First-principles data

the Pd3Si-terminated Fe2P-type Pd2Si(0001) / 4 atomic planes of hcp Ru(0001) / Pd3Si-terminated Fe2P-type Pd2Si(0001) junction (listed from the bottom up, matched at 3:19:3 surface cells, strained by up to 3.3%, each crystal's close-packed rows turned from the last one's by 3° then 3°, the two leads aligned) was studied in r2SCAN meta-GGA (remark: an idealized interface; a lower structure may exist), where its net Bader charge per unit area of the lower Pd$_{2}$Si equals 0.3 e/nm², its electrons lost per unit area by the Ru (Bader analysis, negative if gained) equals -0.6 e/nm² and its net Bader charge per area σ$_{Bader}$ of the upper Pd$_{2}$Si equals 0.3 e/nm².